Simulation summary

formula; symmetry; case; functional; volume [Å³/atom]
WSeS; P-3m1; -1.2% uniaxial strain along [1-100]; PET-OMat-S+D3(BJ) (machine-learned potential); 19
ScPb2NbO6; Amm2; -; GGA-PBEsol; 14